crystal & symmetry & functional & remark & electron effective mass [m₀] \\
\hline
AsLiSr & P6$_{3}$/mmc & DFT (LDA) & - & 0.38 \\
Mg$_{2}$STe$_{3}$Zn$_{2}$ & Pmm2 & r2SCAN-L & - & 0.20 \\
CaCu$_{2}$SSe$_{3}$Sn & Cm & DFT-HSE06 & - & 0.21 \\
BeZnTeSe & Cc & DFT (LDA) & - & 0.37 \\
Au3AlRh2S6 & C2/m & DFT (LDA) & - & 0.51 \\
CaGa$_{2}$Se$_{2}$Te$_{2}$ & C2 & PBEsol+D3(BJ) & doubtful & 0.27 \\
MgAgCl3 & R-3 & DFT-r2SCAN & - & 0.36 \\
Li$_{2}$RbSb$_{2}$Sc & P$\bar{3}$m1 & AM05 & doubtful & 0.73 \\
CaLi$_{4}$Sb$_{2}$ & R$\bar{3}$m & DFT (LDA) & - & 0.36 \\
AsS$_{3}$ScSe & P1 & DFT-PBEsol & - & 0.87 \\
AuLiO$_{4}$Sr$_{2}$ & P4/mmm & DFT-PBEsol & - & 1.06 \\
BaSr$_{4}$Te$_{5}$ & I4/mmm & r2SCAN+rVV10 & - & 0.37 \\
AgInMgTe$_{3}$ & Cm & SCAN & - & 0.11 \\
mercury tin zinc telluride HgSnZn2Te4 & I-4, no. 82 & HSE12+SOC & - & 0.22 \\
BrO$_{4}$P$_{3}$ & P4/mmm & mTASK & doubtful: the gap is so narrow that the bands may be inverted & 0.20 \\
BrCl$_{3}$GeNa$_{2}$ & Amm2 & revTPSS & - & 0.63 \\
Ba2GeO4 & Ama2 & r2SCAN+D3(BJ)-ATM & - & 0.41 \\
zirconium tungstate & P$\bar{3}$m1 & rVV10 & doubtful: it relaxed to a cell whose proportions differ from the given one's by over 8% & 0.82 \\
Al$_{4}$AsP$_{3}$ & Amm2 & DFT (LDA) & - & 0.31 \\
Sc2Hf2O7 & C2/m & DFT-PBEsol & doubtful & 0.62 \\
AgAuGa$_{2}$Se$_{4}$ & I$\bar{4}$ & HISS+SOC & - & 0.10 \\
Mg$_{5}$S$_{3}$Se$_{3}$Zn & R3 & DFT-r2SCAN & - & 0.25 \\
CaRb$_{2}$S$_{4}$Th & P2/m & LMBJ & - & 1.71 \\
AcBiRb$_{2}$S$_{4}$ & P2/m & DFT-r2SCAN & doubtful & 0.42 \\
Ca$_{2}$O$_{5}$RbTa & Immm & DFT-HSE06 & - & 1.00 \\
LiLa2AuO2Te2 & P-4m2 & r2SCAN+D4 & - & 3.43 \\
H$_{4}$Hf$_{2}$S$_{3}$Se & Cm & HSE06+D3(BJ) & doubtful & 0.56 \\
InGeSbS & P3m1 & mBEEF & - & 0.16 \\
CuAlSTe & I212121 & DFT (LDA) & - & 0.19 \\
SrFe2O6 & P-31m & TPSS & not the ground state; doubtful & 1.35 \\
BeP$_{2}$Si & Pna2$_{1}$ & HISS & - & 0.32 \\
BaO$_{3}$Pd & P6$_{3}$mc & DFT-r2SCAN & - & 1.46 \\